Compound & Symmetry & Case & Functional & Remark & Ionisation energy [eV] \\
\hline
Rb$_2$ReBr$_6$(111) & Fm$\bar{3}$m, No. 225 & 12.1 Å thick & HISS & not the ground state & 7.17 \\